* 3R-stacked bilayer WS<sub>2</sub> (AbA BcB), P<sub>⊥</sub> = 8 GPa, sites bottom → top, anions uppercase: HSE06 on r2SCAN+rVV10 geometries (remark: not checked against measurements) splitting of the top two valence bands at K 163 meV, mean electrostatic potential at the upper layer's atoms minus the lower's -135.0 mV
* 3R-stacked bilayer MoSe<sub>2</sub> (AbA BcB), under -2% biaxial strain, stacking listed bottom to top, anions in uppercase: HSE06 on r2SCAN+rVV10 geometries (remark: not checked against measurements) splitting of the top two valence bands at K 43 meV, mean electrostatic potential at the upper layer's atoms minus the lower's -37.3 mV
* a parallel bilayer of H-MoTe2 in AbA BcB stacking, at +1% biaxial strain, sites lettered from the bottom, anions in capitals: HSE06 on r2SCAN+rVV10 geometries (remark: not checked against measurements) splitting of the top two valence bands at K 65 meV, mean electrostatic potential at the upper layer's atoms minus the lower's -54.5 mV